Simulation summary

We ran r2SCAN+rVV10 on tetragonal Hg2SnSiAs4 (I-4) and found that its rms vibrational amplitude of mercury in the c direction at 298 K is 0.171 Å, its u_rms of Hg perpendicular to c at 298 K is 0.175 Å, its rms vibrational amplitude of tin in the c direction at 298 K is 0.105 Å, its u_rms of Sn perpendicular to c at 298 K is 0.110 Å, its rms vibrational amplitude of silicon in the c direction at 298 K is 0.099 Å and its u_rms of Si perpendicular to c at 298 K is 0.100 Å.
We ran r²SCAN on Ba2P2O7 (Pnma) and found that its static dielectric constant is 7.7. In the lab, Ba2P2O7 (δ) shows a static permittivity of 7 (ceramic, microwave frequency).
We ran HSE06 on Li3AuO3 (P42/mnm) and found that its electronic dielectric constant is 3.74, its refractive index n is 1.93, its birefringence Δn is 0.336, its optical reflectivity at photon energies below Eg is 0.101 and its αel is 8.42 Å³ per formula unit.
We ran r²SCAN on cubic Rb3P6N11 (P4_132) (600 K) and found that its lattice thermal conductivity is 1.8 W/m·K, its kL (no isotope scattering) is 1.8 W/m·K, its κ_lat (grain size 100 nm) is 1.6 W/m·K, its phonon thermal diffusivity is 0.76 mm²/s, its CV/V is 2.38 MJ/(m³ K) and its heat-capacity-weighted anharmonic linewidth-to-frequency ratio in percent is 1.8.
We ran r²SCAN on hexagonal BiTa7O19 (bismuth tantalum oxide) (P-6c2) and found that its pressure coefficient dω/dp of the highest optical phonon is 4.5 cm-1/GPa, its −d ln ω_max/d ln V is 0.92, its γ_min for phonon modes with ω ≥ 50 cm-1 is -2.11 and its bulk modulus B is 200 GPa.
When tetragonal SrMn2As2 (strontium manganese arsenide) (I4/mmm) is calculated with r²SCAN, the net magnetization is 0.00 μ_B/atom.
When rhombohedral CuGaTeSe (R3m) is calculated with r2SCAN+rVV10 (remark: may be too low, without LO-TO splitting), the highest phonon frequency ω_max is 233 1/cm.
When negative charge carriers (e⁻) in monoclinic YZrF7 (yttrium zirconium fluoride) (P2_1) is calculated with HSE06 + SOC, the thermopower at 600 K for a doping level of 1e+18 cm⁻³ is -752 uV/K, the thermopower at 600 K for a doping level of 1e+19 cm⁻³ is -554 uV/K, the thermopower at 600 K for a doping level of 1e+20 cm⁻³ is -356 uV/K and the thermopower at 600 K for a doping level of 1e+21 cm⁻³ is -162 uV/K.
When holes in BaSrS2 (R-3m) is calculated with HSE06 + SOC, the thermopower at 300 K for a doping level of 1e+18 cm⁻³ is 553 uV/K, the thermopower at 300 K for a doping level of 1e+19 cm⁻³ is 358 uV/K, the thermopower at 300 K for a doping level of 1e+20 cm⁻³ is 180 uV/K and the thermopower at 300 K for a doping level of 1e+21 cm⁻³ is 78 uV/K.
We ran r2SCAN and r2SCAN+rVV10 on SrIn2P2 (R-3m) and found that its max. polar LO freq. is 320 1/cm.
We ran HSE06 + SOC on negative charge carriers (e⁻) in tetragonal AgGa5Se4S4 (P-42m) and found that its thermopower at 300 K for a doping level of 1e+18 cm⁻³ is -296 uV/K, its thermopower at 300 K for a doping level of 1e+19 cm⁻³ is -123 uV/K and its thermopower at 300 K for a doping level of 1e+20 cm⁻³ is -45 uV/K.
When monoclinic Cu2ZnSiTe2Se2 (C2) is calculated with r²SCAN, the highest phonon frequency ω_max is 388 1/cm, the frequency of the uppermost LO branch as q → 0 is 388 1/cm, the average phonon wavenumber is 158 1/cm, the Debye temp. (from avg. phonon frequency) is 303 K, the largest gap in the phonon spectrum is 137 1/cm and the ZPE is 29.4 meV per atom.